Crystal & Space group & Functional & Remark & E_form [eV/atom] \\
\hline
BaSrHfTiO6 & Pmmm & r2SCAN meta-GGA & - & -3.59 \\
monoclinic Pt8GeSi7 & Pm & GGA-PBE & doubtful: it includes the strain energy of another functional's geometry & -0.62 \\
cubic AuGaAl & F-43m & revPBE & - & -0.32 \\
cubic TaRu2 & Fd-3m & PET-MAD-S 1.6 (machine-learned potential) & - & -0.08 \\